Simulation summary

When unstrained SiO2 (quartz, P3121) is measured, the band gap is 9.0 eV (approximate). orthorhombic tridymite (silica) (space group #20) (+3% uniaxial deformation along [010]) was studied in HSE06@PBE, where its calculated band gap equals 7.4 eV.
ordered In₀.₈Ga₀.₂P (space group #44) (-1.2% uniaxial deformation along [001]) was studied in r²SCAN, where its a equals 4.123 angstrom, its length of lattice vector b equals 20.65 angstrom, its unit-cell edge length c equals 5.745 angstrom, its density equals 4.643 g cm⁻³, its average nearest-neighbor distance ⟨d_NN⟩ equals 2.476 angstrom and its minimum distance from P to its nearest neighbors equals 2.367 angstrom.